Within r²SCAN, from the optical spectrum, Mg3Sn (P63/mmc) is found to have a plasma energy of the free electrons of 6.17 eV.
BaTaO3 (Pm-3m) was studied in DFT (PBEsol), where its volume equals 13 Å³ per atom.
Within GLLB-SC, SrMg5SbAs3 (P3m1) is found to have a calculated band gap in GLLB-SC of 1.85 eV.
Within DFT (r2SCAN), Ni2AlO4 (Cmmm) is found to have a density of 5.28 g/cm³, a cohesive energy of 5.27 eV/atom and a states at Fermi level of 0.12 per eV per atom.
Within r²SCAN+rVV10 with independent particles and HSE06's gap, at long wavelengths, Cs2TeI2Cl4 (I4/mmm) is found to have a long-wave birefringence by independent particles of 0.449 and a long-wave refractive index by independent particles of 2.23.
Within r²SCAN+rVV10, CsNaZrI6 (P312) is found to have a formation energy of -1.3 eV per atom.
Within DFT (r2SCAN), Li4Cd3ZnP4 (Pmn21) is found to have a magnetic moment of 0.0 μB per atom.
Sr3AlHO4 (I4/mcm) was studied in hybrid DFT (HSE06), where its calculated least direct gap equals 6.06 eV.
Within DFT (r2SCAN), LiLaHoAl (F-43m) (remark: 4f moments left out) is found to have a magnetic moment of 0.0 μB per atom.
HgCrO4 (P21/c) was studied in the Bethe-Salpeter equation (on r²SCAN's bands), where its binding energy of the lowest singlet exciton by the Bethe-Salpeter equation equals 0.503 eV, its height of the first bright exciton above the lowest singlet equals 251 meV, its separation of the lowest singlet from the first that isn't dark equals 0.000 meV, its total oscillator strength of the first bright exciton equals 0.27 per nm³, its best-polarised oscillator strength of the first bright exciton equals 0.8 per nm³ and its height of the lowest singlet exciton above the lowest triplet equals 216.8 meV.
Within hybrid DFT (HSE06), RaHBr (P4/nmm) is found to have a calculated least direct gap of 4.44 eV.
TaSb (I41md) (NSP calculation) was studied in DFT (r2SCAN), where its calculated band gap equals 0.0 eV.
CaZn2Al2 (I4/mmm) (wavelength: 633, thickness: 10) was studied in PBEsol, from the optical spectrum, where its plasma energy of the free electrons equals 6.30 eV.
Within DFT (r2SCAN), Zr3Mo3BP2 (P-62m) is found to have a formation energy of -0.9 eV per atom.
Within DFT (r2SCAN), Y2Ni2Ga (Immm) is found to have a phonon-limited resistivity at 300 K along the best direction of 18.50 μΩ cm.
Zr2Zn (I4/mmm) was studied in r²SCAN+rVV10, where its density equals 6.79 g/cm³, its energy above competing phases equals 22 meV/atom, its cohesive energy equals 4.74 eV/atom and its states at Fermi level equals 0.95 per eV per atom.
Within DFT (PBEsol), BaCu2In3 (P6/mmm) is found to have a phonon-limited resistivity at 300 K along the best direction of 14.57 μΩ cm, a ratio of the highest to the lowest resistivity by direction of 1.26, a phonon-limited resistivity at 77 K by Ziman's formula of 3.57 μΩ cm, a rise of the phonon-limited resistivity with temperature at 300 K of 0.34 % per K, a Drude lifetime of the electrons at 300 K of 9.9 fs and a plasma energy in PBEsol of 5.39 eV.
GaSbCl6 (P21/c) was studied in hybrid DFT (HSE06), where its calculated band gap equals 4.5 eV.
RbBrO3 (R3m) was studied in r²SCAN+rVV10, where its density equals 4.12 g/cm³, its energy above competing phases equals 97 meV/atom and its cohesive energy equals 2.91 eV/atom.
Within DFT (r2SCAN), Ni3Cu10Zn9Ga4 (R-3m) is found to have a volume of 12 Å³ per atom.
Within DFT (r2SCAN), LaInTe2 (R-3m) is found to have an electronic permittivity of 9.83.
Within DFT (r2SCAN), Lu2Pt (Pnma) is found to have a calculated band gap of 0.0 eV.
Pd4Cu3In (P4/mmm) was studied in DFT (r2SCAN), where its magnetic moment equals 0.0 μB per atom.
Within DFT (r2SCAN), SrRhSn2 (Cmcm) is found to have a magnetic moment of 0.0 μB per atom.